Simulation summary

Hg3(SCN)2 [C2/m] | DFT (r2SCAN) | ε∞ 6.22
Ba2Bi2O5 [Pbam] | DFT (r2SCAN) | ε∞ 6.26 | frequency of the lowest Γ-point optical mode 49 cm-1 | highest Γ-point phonon frequency including LO–TO splitting 596 cm-1